First-principles data

We ran r2SCAN + a wind-force scattering model on the exchange of a solute In atom with a neighboring Mo vacancy in Mo (Im-3m) (2.73 Å hop along (0.5, 0.5, 0.5) in fractional coordinates) (remark: this method missed its lab check; its sign is often wrong in transition metals) and found that its wind effective charge–resistivity product K for current along the hop direction (negative if the atom is pushed with the electrons) is 31 μΩ-cm.
When the exchange of a solute Sn atom with a neighboring Au vacancy in Au (Fm-3m) (2.92 Å hop along (0, 0.5, 0.5) in fractional coordinates) is calculated with r2SCAN + a wind-force scattering model (remark: this method missed its lab check), the wind effective charge–resistivity product K for current along the hop direction (negative if the atom is pushed with the electrons) is -291 μΩ-cm.
When the jump of one solute Sn atom into a neighboring Ru vacancy in Ru (P63/mmc) (2.64 Å jump with fractional vector 0.33, 0.67, 0.5) is calculated with r2SCAN + a wind-force scattering model (remark: this method missed its lab check; its sign is often wrong in transition metals), the wind effective charge–resistivity product K for current along the hop direction (negative if the atom is pushed with the electrons) is 92 μΩ-cm, the electron-wind coefficient K = Z*_wind ρ for current along c (negative for a push along the electron flow) is 105 μΩ-cm and the K (Z_wind × ρ, electron wind), j ⊥ c, negative in the direction of electron flow is 66 μΩ-cm.
We ran LAK + a wind-force scattering model on the migration of a lattice Al atom into a neighboring V_Al site in IrAl (Pm-3m) (2.99 Å hop along (1, 0, 0) in fractional coordinates) (remark: the same calculation in r2SCAN missed its lab check; the scattering model may not suit this case; the calculated sign isn't robust; its sign is often wrong in transition metals) and found that its wind effective charge–resistivity product K for current along the hop direction (negative if the atom is pushed with the electrons) is -3 μΩ-cm.
When the migration of a lattice Al atom into a neighboring V_Al site in Al3Zr (I4/mmm) (Al(4c) → Al(4c) jump between equivalent sites, d = 2.83 Å, fractional displacement (-0.5, -0.5, 0), D0_23 structure) is calculated with RPBE + a wind-force scattering model (remark: the same calculation in r2SCAN missed its lab check; the calculated sign isn't robust; its sign is often wrong in transition metals), the wind effective charge–resistivity product K for current along the hop direction (negative if the atom is pushed with the electrons) is -11 μΩ-cm.
We ran PBEsol + a wind-force scattering model on the migration of a lattice Al atom into a neighboring V_Al site in ZrAl (Cmcm) (3.37 Å hop along (1, 0, 0) in fractional coordinates) (remark: the same calculation in r2SCAN missed its lab check; not relaxed in its magnetic state; the calculated sign isn't robust; its sign is often wrong in transition metals) and found that its wind effective charge–resistivity product K for current along the hop direction (negative if the atom is pushed with the electrons) is 8 μΩ-cm.
We ran LAK + a wind-force scattering model on the exchange of a solute Si atom with a neighboring Al vacancy in Al (Fm-3m) (2.83 Å hop along (0, 0.5, 0.5) in fractional coordinates) (remark: the same calculation in r2SCAN missed its lab check) and found that its wind effective charge–resistivity product K for current along the hop direction (negative if the atom is pushed with the electrons) is -290 μΩ-cm.
We ran RPBE + a wind-force scattering model on the migration of a lattice Si atom into a neighboring V_Si site in Ru2Si (Pnma) (3.47 Å hop along (-0.5, 0, -0.3) in fractional coordinates) (remark: the same calculation in r2SCAN missed its lab check; its sign is often wrong in transition metals) and found that its wind effective charge–resistivity product K for current along the hop direction (negative if the atom is pushed with the electrons) is 136 μΩ-cm.
We ran r2SCAN + a wind-force scattering model on the exchange of a solute Cu atom with a neighboring W vacancy in W (Im-3m) (2.74 Å hop along (0.5, 0.5, 0.5) in fractional coordinates) (remark: this method missed its lab check; its sign is often wrong in transition metals) and found that its wind effective charge–resistivity product K for current along the hop direction (negative if the atom is pushed with the electrons) is -89 μΩ-cm.
When the migration of a lattice Al atom into a neighboring V_Al site in Al3Ti (I4/mmm) (Al(4d) → equivalent Al(4d) in the Al3Ti-type (D0_22) structure, d = 2.71 Å, jump vector (-0.5, -0.5, 0) in units of a, b, c) is calculated with PBEsol + a wind-force scattering model (remark: the same calculation in r2SCAN missed its lab check; the scattering model may not suit this case; its sign is often wrong in transition metals), the wind effective charge–resistivity product K for current along the hop direction (negative if the atom is pushed with the electrons) is -122 μΩ-cm.
We ran PBEsol + a wind-force scattering model on the exchange of a solute Zn atom with a neighboring Ag vacancy in Ag (Fm-3m) (2.9 Å hop along (0, 0.5, 0.5) in fractional coordinates) (remark: the same calculation in r2SCAN missed its lab check) and found that its wind effective charge–resistivity product K for current along the hop direction (negative if the atom is pushed with the electrons) is -146 μΩ-cm.
When the exchange of a solute Re atom with a neighboring Ir vacancy in Ir (Fm-3m) (2.72 Å hop along (0, 0.5, 0.5) in fractional coordinates) is calculated with PBEsol + a wind-force scattering model (remark: the same calculation in r2SCAN missed its lab check; not relaxed in its magnetic state; its sign is often wrong in transition metals), the wind effective charge–resistivity product K for current along the hop direction (negative if the atom is pushed with the electrons) is 163 μΩ-cm.